[r2SCAN+rVV10 shifted to the HSE06 gap] Hg3In2S6 [R3]: refractive index at 589 nm (across c) = 2.69, refractive index at 589 nm (along c) = 2.88
[r2SCAN+rVV10 shifted to the HSE06 gap] Pb₂ThF₈ [C2/m]: refractive index at 589 nm (nearly perpendicular to the bc plane) = 1.77, refractive index at 589 nm (along b) = 1.78, refractive index at 589 nm (at 3° from c) = 1.80
[r2SCAN+U shifted to the HSE06 gap] MoP2O7 [C2/c]: refractive index at 589 nm (at 15° from a) = 1.89, refractive index at 589 nm (along b) = 1.93, refractive index at 589 nm (at 37° from c) = 1.94
[r2SCAN+rVV10 shifted to the HSE06 gap] C41H35FeNP2 [P1]: refractive index at 589 nm (at 55° from c) = 1.84, refractive index at 589 nm (at 33° from b) = 1.87, refractive index at 589 nm (nearly perpendicular to the bc plane) = 2.03
[r2SCAN+rVV10 shifted to the HSE06 gap] C₉H₁₅ClN₂O₃ [P2₁]: refractive index at 589 nm (at 23° from a) = 1.59, refractive index at 589 nm (along b) = 1.70, refractive index at 589 nm (at 38° from c) = 1.79
[r2SCAN+U shifted to the HSE06 gap] Co₄TeO₈ [P-1]: refractive index at 589 nm (at 18° from c) = 2.03, refractive index at 589 nm (at 58° from b) = 2.39, refractive index at 589 nm (at 30° from a) = 2.59
[r2SCAN shifted to the HSE06 gap] SrSeF6 [R-3m]: refractive index at 589 nm (across c) = 1.74, refractive index at 589 nm (along c) = 1.79
[r2SCAN+rVV10 shifted to the HSE06 gap] RbLiTeS3 [Cmcm]: refractive index at 589 nm (along a) = 4.19, refractive index at 589 nm (along b) = 3.18, refractive index at 589 nm (along c) = 3.27